At the PBEsol level, a (111) superlattice of rock-salt MgO and CaO (3 and 1 cation planes in turn, stress-free, space group R-3m, pseudocubic axes a ≤ b ≤ c) (remark: not checked against measurements) shows a unit-cell edge length a of 4.357 Å, a lattice constant b of 4.357 Å, a length of lattice vector c of 4.357 Å, a volume per formula unit of 20.68 Å^3 and a largest deviation of α, β or γ from 90° of 0.1 degrees. At the r²SCAN+rVV10//rev-vdW-DF2 level, the reaction Ni(tmeda)Cl2* → NiCl2* + tmeda* on Al/Ni-terminated NiAl(110) precovered with 5.5 C2H5 per nm² (1.64 nm² cell, tmeda: tetramethylethylenediamine) (remark: the same calculation in rev-vdW-DF2 missed its lab check on clean surfaces' barriers; the layer has a lower arrangement that the search missed; the search may have missed a lower arrangement of the layer; the clean surface's value is doubtful; DFT didn't follow the whole path; may be bound too weakly, as this method favours another spin; it binds differently on the clean surface) shows a difference in gas-referenced transition-state energy between the covered and clean surfaces (covered − clean) of 1.03 eV.